HSE06+D3(BJ) run on SrBi₂S₄ (R3̄m) finished: theoretical band-gap energy = 1.8 eV